DFT results

* orthorhombic CH3Cl3Sn (space group Pnma): vdW-DF-cx (remark: doubtful) direction-averaged hole mass mh (harmonic mean) 1.671 m₀